When tetragonal CaTiO3 perovskite (-3% uniaxial strain along [110]) is calculated with r²SCAN, the mean transverse strain ε_trans is 0.599 %. When Ba2MnReSb4 (space group I-4m2) (+1.5% uniaxial strain along [110]) is calculated with GGA-PBE, the mean transverse strain ε_trans is -0.359 %. When Au2In3Sn (space group R3m) (+0.5% uniaxial strain along [1-100]) is calculated with GGA-PBEsol, the mean transverse strain ε_trans is -0.188 %. We ran GGA-PBEsol on trigonal K1.5Na0.5CrO4 (+2% uniaxial strain along [0001]) and found that its mean transverse strain ε_trans is -0.376 %. When Lu3NiGa5 (space group P-62m) (+1% uniaxial strain along [0001]) is calculated with GGA-PBE, the mean transverse strain ε_trans is -0.229 %. When wurtzite MgO (space group P63mc) (+2.4% uniaxial strain along [0001]) is calculated with GGA-PBEsol, the mean transverse strain ε_trans is -0.747 %. When In5GaSe5S (space group P3m1) (+1.5% uniaxial strain along [1-100]) is calculated with PBE+D3(BJ), the mean transverse strain ε_trans is -0.425 %. We ran GGA-PBEsol on Al2Cu (space group P-3m1) (+0.5% uniaxial strain along [1-100]) and found that its mean transverse strain ε_trans is -0.135 %. We ran GGA-PBE on Fe2Co2PtNi3 (space group P4mm) (-3% uniaxial strain along [001]) and found that its mean transverse strain ε_trans is 1.193 %. When TiReSi (space group P-62m) (+1% uniaxial strain along [0001]) is calculated with GGA-PBE, the mean transverse strain ε_trans is -0.242 %. We ran GGA-PBE on alpha-MnTe (space group P63/mmc) (+0.5% uniaxial strain along [1-100]) and found that its mean transverse strain ε_trans is -0.150 %. When Si3Ge2Sn (space group P3m1) (-2% uniaxial strain along [1-100]) is calculated with GGA-PBE, the mean transverse strain ε_trans is 0.465 %. We ran GGA-PBEsol on CoNiCu (space group I4mm) (+1% uniaxial strain along [110]) and found that its mean transverse strain ε_trans is -0.367 %. When V3Sb2Se3 (space group P-62m) (+2.4% uniaxial strain along [0001]) is calculated with GGA-PBEsol, the mean transverse strain ε_trans is -0.510 %. We ran GGA-PBEsol on TiNiSi2 (space group P4/mmm) (+3% uniaxial strain along [001]) and found that its mean transverse strain ε_trans is -0.831 %. We ran PBE+D3(BJ) on Sc2CuS3Se (space group P-6m2) (+0.75% uniaxial strain along [11-20]) and found that its mean transverse strain ε_trans is -0.256 %.